First-principles data

[r2SCAN with spin–orbit coupling] α-AgSbS2 (space group C2/c, No. 15): energy separation of the spin-split valence bands = 0.00 meV, valence-band linear Rashba/Dresselhaus spin-splitting coefficient = 0.00 eV Å, conduction-electron spin splitting = 0.00 meV, conduction-band spin-splitting coefficient α = 0.00 eV Å